Simulation summary

Formula, Symmetry, Method, Remark, Formation energy [eV/atom]
Na3LiBe2S4, Cm, r²SCAN, -, -1.3
Pb3S2Se, P4/mmm, WC, doubtful: it includes the strain energy of another functional's geometry, -0.5
YNi2In4, I4/mmm, WC, -, -0.1
VMoIrCu, Pmmm, MS-PBEl, -, -0.2
SrCu2O3, Pmmn, PBEsol+D3(BJ), doubtful: it includes the strain energy of another functional's geometry, -1.4
PTaO4, Cm, HSE06, -, -2.1
ZrCuInAl, Pmmm, PBEsol, -, -0.3
Mn2InB2, Cmmm, rVV10, doubtful: it includes the strain energy of another functional's geometry, -0.1
In3Al2P5, I-4m2, rev-vdW-DF2, -, -0.4
Ba2CuZn, R3m, LDA, -, -0.1
CaPdCuGa2, I-4m2, r²SCAN, -, -0.5
Cd2Zn2S3Se, P3m1, r²SCAN, -, -0.8
MgBaSi, P4/nmm, PBEsol, -, 0.2
LuInSi2O7, C2, PBEsol, -, -2.8
In3CuCl4, I-42m, HSE06, -, -0.7
Sn5Ge4Si, I-4, GAM, -, 0.1